DFT results

orthorhombic Sc₄AsS₂ (Pnma); r2SCAN; E_form: -1.67 eV atom⁻¹
monoclinic PbZn₁₆Si₇O₄₀ (Cm); r2SCAN; E_form: -1.74 eV atom⁻¹
rhombohedral Mg₅SeS₄ (R3̄m); r2SCAN+rVV10; E_form: -1.65 eV atom⁻¹
tetragonal HfTaSe (P4/nmm); optB86b-vdW; E_form: -0.41 eV atom⁻¹
Ba3GeO5 (I4/mcm); r2SCANh; E_form: -2.74 eV atom⁻¹
tetragonal LaRuSi (P4/nmm); r2SCAN+rVV10; E_form: -0.84 eV atom⁻¹
Th5Pb4 (P63/mcm); r2SCAN; E_form: -0.50 eV atom⁻¹
orthorhombic La₂Te₅ (Cmcm); r2SCAN+D4; E_form: -1.42 eV atom⁻¹
Fe53Bi (R32); r2SCAN; E_form: 0.16 eV atom⁻¹
monoclinic Na₃Mn₂SbO₆ (C2/m); r2SCAN; E_form: -1.88 eV atom⁻¹
La7YTi8Sb8O48 (P312); r2SCANh; E_form: -2.86 eV atom⁻¹
orthorhombic Mg₁₅Hf₄₈SnN₁₆ (Fmm2); r2SCAN; E_form: -0.76 eV atom⁻¹
triclinic Al₂₇As₂₆N (P1); HSE06; E_form: -0.61 eV atom⁻¹
monoclinic Tb₄Co₂C₃ (P2/m); r2SCAN; E_form: -0.39 eV atom⁻¹
rhombohedral Y₂MoRu₃ (R3̄m); r2SCAN+rVV10; E_form: -0.28 eV atom⁻¹
tetragonal CuGa₂AsSe₂ (I4̄m2); r2SCAN; E_form: -0.52 eV atom⁻¹
orthorhombic WRu₂ (Cmcm), no spin; r2SCAN; E_form: -0.01 eV atom⁻¹
orthorhombic Lu₃Co₂Al₃ (Cmcm); r2SCAN; E_form: -0.38 eV atom⁻¹
Cd4TeSeS2 (I-42m); r2SCAN+rVV10; E_form: -0.68 eV atom⁻¹
orthorhombic TbCo₂Ni₃ (Cmmm); r2SCAN; E_form: -0.23 eV atom⁻¹
rhombohedral Ca₂NF (R3̄m); r2SCAN; E_form: -2.26 eV atom⁻¹
stannite CuZn₂InSe₄; r2SCANh; E_form: -0.76 eV atom⁻¹
orthorhombic CsBiHgTe₃ (Cmcm); r2SCAN+rVV10; E_form: -0.58 eV atom⁻¹
hexagonal MgNi₂Sb (P6₃/mmc); r2SCAN; E_form: -0.25 eV atom⁻¹